DFT results

Ag4SiGeTe6 [Cm] | SCAN (remark: doubtful: it includes the strain energy of another functional's geometry) | energy of mixing from Ag2SiTe3 and Ag2GeTe3 in the Cmc21 structure -0.239 meV/atom